Simulation summary

Q: What does ωB97X-D3(BJ) give for the insertion channel of the gas-phase SiHCl + SiCl4 reaction leading to SiHCl2SiCl3?
A: The partial charge on the reaction-site silicon of the product (Hirshfeld) is 0.25 e.